DFT results

## PbSe2 (Pa-3)
TM results
theoretical smallest direct gap: 0.717 eV

## Al₃As₂Sb(0 1 0) slab (Pmn2₁, orthorhombic), 12.4 Å thick
sX-LDA results
theoretical smallest direct gap: 1.530 eV

## Y2CN2O2 (P-3m1), (11-20) surface, 9.2 Å film
HSE12 results
theoretical smallest direct gap: 4.386 eV

## LiH₂N (C2/c, monoclinic), two-dimensional crystal, 3 layers thick
rVV10 results
theoretical smallest direct gap: 2.519 eV